{"formula": "Ge dangling bond backed by two Si and one Ge near the interface of SiO2 on relaxed Si0.5Ge0.5(001)", "case": "1.4 Å into the Si0.5Ge0.5 from interface 1, total charge 0, reaction: Ge• + HF → Ge-F + H", "xc": "r²SCAN+rVV10", "remark": "one path at one site in one model; the released atom ends up bonded, not free; not checked against measurements", "ΔE_IS vs. DB⁰ + HF(g) [eV]": -0.40, "transition-state energy relative to the isolated neutral dangling bond and gas-phase HF [eV]": 1.31, "relative energy of the final state (zero: separated neutral dangling bond and HF gas molecule) [eV]": 0.11}